Simulation summary

Task: estimate the ωB97M-V/SMD//B3LYP-D4 with no outer waters result for the aqueous equilibrium [Co(NH3)4(H2O)2]³⁺ + NH3 ⇌ [Co(NH3)5(H2O)]³⁺ + H2O (remark: this method missed its lab check; the method's mean absolute error on like measurements is 8.1 log units).
Answer: log10 of the complex formation constant at 25 °C 8.6 and standard-state reaction Gibbs free energy (25 °C) -49.3 kJ/mol